First-principles data

| Compound | Space group | System | Theory | Remark | Result | expt. |
|---|---|---|---|---|---|---|
| MnAlSi | I4mm, no. 107 | - | HSE | - | computed band gap 2.04 eV | - |
| Al₈BiAs₇ | F4̄3m, no. 216 | - | r2SCAN+rVV10 | - | bulk modulus B 72 GPa | - |
| ScMg₂Zn | I4/mmm, no. 139 | - | r²SCAN | - | shear modulus G 37 GPa; Young's modulus of elasticity 90 GPa | - |
| BaAu₂In₂ | Pnma, no. 62 | neutral gold vacancy (V(Au)) | r²SCAN | - | total magnetic moment change ΔM upon vacancy formation 0.00 μB | - |
| CsGaS₂-mC16 | - | - | HSE | - | computed band gap 4.30 eV | - |
| Ba₃FeNb₂O₉ | P3̄m1, no. 164 | - | r²SCAN | the magnetic order is undecided | maximum local magnetic moment 3.59 μB; net magnetization 0.23 T; energy of the lowest non-ferromagnetic order relative to the ferromagnetic state 0.0 meV per magnetic atom | - |
| Ni₂HfSb | P6₃/mmc, no. 194 | (101̄2) facet | BEEF-vdW, on RPBE's structures | - | adsorption energy ΔE_ads of CH₃ calculated with the BEEF-vdW functional 0.13 eV | - |
| Tb₂PdGe₂ | C2/m, no. 12 | (201̄) facet | r²SCAN | - | surface energy γ 0.95 J/m² | - |
| half-Heusler LiMgBi | - | - | HSE | - | computed minimum direct band gap 1.12 eV | band gap 0.4 eV (antifluorite type) |
| CsTlF₄ | Pbcm, no. 57 | - | HSE | - | computed minimum direct band gap 4.68 eV | - |
| Ba8Au5 | C2/m | (42-3) surface | r²SCAN | - | surface energy γ 0.36 J/m² | - |
| β-K2SO4-type dibarium silicate | - | - | r2SCAN+rVV10 | - | crystal elongation from the Wulff construction 1.02; degree of flatness of the equilibrium particle shape 1.12; dominant facet family's share of the equilibrium crystal shape (ECS) area 21 %; area-weighted mean surface energy from the Wulff construction 0.97 J/m²; formation energy of a 5-nanometer particle -3.210 eV atom⁻¹; Wulff shape sphericity Ψ 0.944 | - |